First-principles data

formula	symmetry	functional	colour CIELAB (L*)	colour CIELAB (a*)	colour CIELAB (b*)	colour CIELAB (C*)
MgNi$_4$Rh	F-43m	r2SCAN	81	-1	-1	1